Calculated properties

InGaZnO₄ (indium gallium zinc oxide) (P2/m, monoclinic), F-Mg pair (Fᵢ–Mg(Zn)), S = 1/2 center in charge state 0, symmetry close to C1, host with ordered rows of Ga and Zn; PBEsol on HSE06 geometries (remark: a lower, rearranged state exists); total spin-up minus spin-down population of the F atoms 0.04 electrons; total spin-up minus spin-down population of the Ga atoms -0.01 electrons; total spin-up minus spin-down population of the In atoms 0.00 electrons; total spin-up minus spin-down population of the Mg atoms 0.00 electrons; total spin-up minus spin-down population of the O atoms 0.93 electrons; total spin-up minus spin-down population of the Zn atoms 0.03 electrons
monoclinic hafnium(IV) oxide (P2₁/c, monoclinic), N-F pair (N(O)–F(O)), net charge +1, electron spin 1/2, host O sites with 3 bonds to Hf averaging 2.08 Å and 3 averaging 2.08 Å, symmetry close to C1; hybrid DFT (HSE06) (remark: this charge is never the stable one); total spin-up minus spin-down population of the F atoms 0.01 electrons; total spin-up minus spin-down population of the Hf atoms 0.00 electrons; total spin-up minus spin-down population of the N atoms 0.85 electrons; total spin-up minus spin-down population of the O atoms 0.14 electrons